First-principles data

PBEsol gives YScN2 (yttrium scandium nitride) [C2/m, monoclinic] (+0.8% [100] uniaxial strain) a mean atomic volume of 12.8 A^3/atom.
PBE gives AsEuPZn2 [P3m1, trigonal] (shear strain of +3.6% between the [11-20] and [1-100] directions) a max. atomic spin moment ms of 6.562 μB, an E(ε) − E(0) of 3.577 meV per atom and a σ_shear of 1.515 GPa.
PBE predicts that AlB3N4 [P3m1, trigonal] ((11-20)-plane biaxial strain: +2%) has a hole effective mass mh* harmonically averaged over directions of 0.935 m_0, an E(ε) − E(0) of 12.28 meV per atom and an average in-plane stress (σxx + σyy)/2 (tensile > 0) of 14.23 GPa.
SevenNet-l3i5 (machine-learned potential) gives AlMoCo6 intermetallic [P-6m2, hexagonal] a lowest zone-centre optic mode frequency (negative when imaginary) of 65.16 cm^-1.
PBE+D3(BJ) gives indium monotelluride [R3m, rhombohedral] a formation energy of -0.27 eV per atom. As measured, InTe (I4/mcm) has a formation enthalpy of -17.2 kcal/mol, or -0.373 eV/atom (298 K).
PBE predicts that Zr4ZnGeC2 [P-6m2] (-1.2% uniaxial strain along [11-20]) has a c-axis lattice parameter of 14.14 angstrom, a mass per unit volume of 6.493 g cm⁻³, an average nearest-neighbor distance of 2.459 angstrom, a min. C–1NN distance of 2.290 angstrom, a d_max from C to its first coordination shell of 2.315 angstrom and an average Poisson strain of 0.344 %.
PBEsol gives AgAuO [Cmme] a hole effective mass mh* harmonically averaged over directions of 0.264 m_0 and a max. Γ phonon freq. (computed cell) of 599.3 cm^-1.
r2SCAN gives Ge2PbTe3 [Immm, orthorhombic] a formation energy of -0.13 eV per atom.
PET-OMat-S (machine-learned potential) gives HfWSi4 (hafnium tungsten silicide) [Amm2, orthorhombic] a compression modulus of 151 GPa.
LDA predicts that CGe2Si2Sn [P3m1, trigonal] (remark: without LO-TO splitting) has a highest-frequency Γ mode without LO–TO splitting of 738 cm^-1.
LDA predicts that ordered Sn0.5Ge0.25Si0.25 [Pmm2, orthorhombic] ((001)-plane biaxial strain: +0.5%) has a lattice parameter a of 4.213 angstrom, a cell length b of 4.266 angstrom, a c-axis lattice parameter of 6.001 angstrom, a mass per unit volume of 5.206 g cm⁻³, an average nearest-neighbor distance of 2.533 angstrom and a min. Sn–1NN distance of 2.580 angstrom.
MACE-MPA-0 (machine-learned potential) gives Pt3Zn3AlIn intermetallic [Amm2, orthorhombic] a GH of 27.14 GPa and a Young's modulus E in the Hill approximation of 75.97 GPa.
PBEsol gives Ni2AlSb (nickel aluminum antimonide) [P4mm, tetragonal] ((100)-plane biaxial strain: +1.5%) a density of states N(E) averaged over approximately EF ± 0.2 eV of 0.417 states/eV per atom and an average Fermi velocity of 4.792 10⁵ m/s.
PBE+D3(BJ) gives K2CdSe2O6 [R-3m] (remark: doubtful: it includes the strain energy of another functional's geometry) a formation energy of -1.30 eV per atom.
PBE+D3(BJ) predicts that VPtS4 [P2/m] has a lattice parameter a of 5.107 angstrom, a cell length b of 3.410 angstrom, a c-axis lattice parameter of 5.990 angstrom, a mass per unit volume of 5.957 g cm⁻³, an average nearest-neighbor distance of 2.377 angstrom and a conventional unit-cell parameter β of 90.08 deg.
vdW-DF-C09 predicts that GeO6Si2 [C2, monoclinic] ((001)-plane biaxial strain: +1.6%) has an electron effective mass of 0.62 m_0.